Simulation summary

[DFT-HSE06] 2H-MoTe2 (P63/mmc), interstitial N: nearest-neighbor N-Mo distance (charge state -1) = 2.02 Å